Computed values

## bare Ir(111), B atom (bonded to 3 H, and to 3 Ir of the surface) of intact adsorbed BH3, coverage 0.98 per nm²
PBEsol ΔSCF on r2SCAN+rVV10 geometries results
remark: its lab check passed, but had no case like this; at best metastable, as a reacted form is lower
B 1s core-electron binding energy (CEBE) from E$_{F}$ on a scale anchored to one measured line: 189.34 eV

## unpassivated silicon (100) in the p(2×2) tilted-dimer structure, B atom (in BCl2; bonded to 2 Cl, and to Si of the surface) of reacted BCl3 (split into BCl2 (on Si) and Cl (on Si)), adsorption density 0.85 nm⁻²
HSE06 ΔSCF on r2SCAN+rVV10 geometries results
remark: its lab check passed, but had no case like this; other products may be lower; less sure, as electrons probably drifted into a level that the hole pulls down
boron 1s ionisation energy referred to the adsorbate-free surface's vacuum level after calibration against a single measured line: 196.21 eV

## clean Ru(0001), B atom (in B2H5; bonded to 3 H and B, and to 2 Ru of the surface) of reacted B2H6 (split into B2H5 (on Ru) and H (on Ru)), adsorption density 0.99 nm⁻²
r2SCAN ΔSCF on r2SCAN+rVV10 geometries results
remark: its lab check passed, but had no case like this; other products may be lower
B 1s core-electron binding energy (CEBE) from E$_{F}$ on a scale anchored to one measured line: 188.94 eV

## a-Al$_{2}$O$_{3}$ (7.2 OH/nm²), B atom (bonded to 3 C, and to O of the surface) of intact adsorbed BMe3, adsorption density 0.90 nm⁻²
PBEsol ΔSCF on r2SCAN+rVV10 geometries results
remark: its lab check passed, but had no case like this; one small patch, and a learned potential made the glass; the surface is metastable, as it has a lower form
boron 1s ionisation energy referred to the adsorbate-free surface's vacuum level after calibration against a single measured line: 194.04 eV

## gaseous trimethoxyborane (B(OMe)3), B atom (bonded to 3 O), isolated molecular species
PBEsol ΔSCF on r2SCAN+rVV10 geometries results
B 1s core ionization energy (vacuum-level reference, calibrated using one measured peak): 197.83 eV
B 1s binding energy shift relative to B bonded to 3 Cl in gas-phase BCl$_{3}$: -2.15 eV

## α-cristobalite SiO2(101) with 4.9 single silanols per nm², B atom (in BClHO; bonded to O and Cl, and to O of the surface) of the adsorbed product of the step O-BCl2* + H2O → O-BCl(OH)* + HCl (earlier: BCl3 binds at O-H and loses Cl as HCl), coverage 0.61 per nm²
r2SCAN ΔSCF on r2SCAN+rVV10 geometries results
remark: its lab check passed, but had no case like this; the product may have lower forms
boron 1s ionisation energy referred to the adsorbate-free surface's vacuum level after calibration against a single measured line: 199.06 eV

## bare β-Si3N4(0001), B atom (in BCl2; bonded to 2 Cl, and to N of the surface) of reacted BCl3 (split into BCl2 (on N and Si) and Cl (on Si)), coverage 0.67 per nm²
r2SCAN ΔSCF on r2SCAN+rVV10 geometries results
remark: its lab check passed, but had no case like this; the surface is metastable, as it has a lower form; other products may be lower; less sure, as electrons probably drifted into a level that the hole pulls down
boron 1s ionisation energy referred to the adsorbate-free surface's vacuum level after calibration against a single measured line: 198.70 eV

## clean RuAl(110) surface, B atom (in B2H4; bonded to 2 H and B, and to 2 Ru of the surface) of reacted B2H6 (split into B2H4 (on Ru) and 2 × H (on Ru)), adsorption density 1.00 nm⁻²
RPBE ΔSCF on r2SCAN+rVV10 geometries results
remark: its lab check passed, but had no case like this; other products may be lower
B 1s core-electron binding energy (CEBE) from E$_{F}$ on a scale anchored to one measured line: 189.68 eV

## clean Rh(111), B atom (bonded to 3 H, and to 3 Rh of the surface) of intact adsorbed BH3, adsorption density 1.01 nm⁻²
PBEsol ΔSCF on r2SCAN+rVV10 geometries results
remark: its lab check passed, but had no case like this
B 1s core-electron binding energy (CEBE) from E$_{F}$ on a scale anchored to one measured line: 189.08 eV

## bare monoclinic-phase ZrO$_{2}$ ($\bar{1}$11) substrate, B atom (in B2H6; bonded to 4 H, and to Zr of the surface) of reacted B2H6 (rearranged), adsorption density 0.75 nm⁻²
PBEsol ΔSCF on r2SCAN+rVV10 geometries results
remark: its lab check passed, but had no case like this; other products may be lower
boron 1s ionisation energy referred to the adsorbate-free surface's vacuum level after calibration against a single measured line: 193.61 eV

## clean Cu(111), B atom (in BBr2; bonded to 2 Br, and to 3 Cu of the surface) of reacted BBr3 (split into BBr2 (on Cu) and Br (on Cu)), adsorption density 1.14 nm⁻²
RPBE ΔSCF on r2SCAN+rVV10 geometries results
remark: its lab check passed, but had no case like this; other products may be lower
B 1s core-electron binding energy (CEBE) from E$_{F}$ on a scale anchored to one measured line: 190.32 eV

## clean C54-TiSi$_{2}$(001) slab, B atom (in B2H6; bonded to 4 H, and to Ti of the surface) of reacted B2H6 (rearranged), adsorption density 0.64 nm⁻²
r2SCAN ΔSCF on r2SCAN+rVV10 geometries results
remark: its lab check passed, but had no case like this; the thin slab distorts; the surface is metastable, as it has a lower form; other products may be lower
B 1s core-electron binding energy (CEBE) from E$_{F}$ on a scale anchored to one measured line: 189.05 eV

## gaseous boron tribromide (BBr3), B atom (bonded to 3 Br), isolated molecule
RPBE ΔSCF on r2SCAN+rVV10 geometries results
B 1s core ionization energy (vacuum-level reference, calibrated using one measured peak): 199.24 eV
B 1s binding energy shift relative to B bonded to 3 Cl in gas-phase BCl$_{3}$: -0.74 eV